Simulation summary

compound	method	elastic stiffness c33 [GPa]	elastic stiffness c44 [GPa]	Hill-averaged Poisson ratio	longitudinal sound velocity vl (polycrystalline) [km/s]	isotropic aggregate VS [km/s]	θD from elastic constants [K]	experiment
wurtzite zinc oxide	PBEsol	213.3	36.26	0.372	5.925	2.673	393.6	C33 218 GPa (zincite, single crystal, 298 K), C44 42 GPa (wurtzite), Poisson's ratio 0.348 (ceramic, 298 K, 1.8% porosity), longitudinal speed of sound 6400 m/s, or 6.4 km/s (hexagonal, point group 6mm, single crystal, extensional mode), transverse speed of sound 2868 m/s (ceramic, conventionally sintered, extrapolated to zero porosity, ultrasonic velocity), Debye temperature 416 K (wurtzite, calorimetric, low-temperature limit)